Calculated properties

When rhombohedral Na4HgP2 [R-3m] (+1.5% [0001] uniaxial strain) is calculated with PBEsol (remark: doubtful), the mean electronic dielectric constant ε∞ is 6.077 and the orientationally averaged refractive index in the long-wavelength limit is 2.465.
When cubic Mn4N [Pm-3m] ((110)-plane biaxial strain: +1.5%) is calculated with HSE06, the calculated band gap Eg is 0.00 eV.